First-principles data

The (10-10) surface of Sc3Ga (space group P63/mmc) (10.7 Å film) was studied in DFT-LDA, where its DOS within ~0.2 eV of E_F equals 1.629 states/eV per atom.